Calculated properties

CaCoAlSi2 in I-4m2 by PBEsol → formation energy -0.49 eV atom⁻¹
Tl2HSI in P4mm by LDA → atomic volume 26.0 Å3/atom
Ra2LaSbO6 in R-3, -1.5% uniaxial strain along [11-20] by r2SCAN (remark: doubtful) → calculated lowest direct bandgap 4.667 eV
Co2ZnSi2 in P4/mbm by PBEsol → electronic DOS in a window of about ±0.2 eV centered on the Fermi energy 0.346 states/eV per atom